Simulation summary

Within r2SCAN meta-GGA, Ti3CuGa3 (space group C2/m) is found to have a volume scaling exponent of the magnetic moment of 6.80 and a bulk modulus (K) of 124 GPa. Fe3Pd5 (space group Cmmm) was studied in r2SCAN meta-GGA, where its volume scaling exponent of the magnetic moment equals 0.28 and its bulk modulus (K) equals 179 GPa.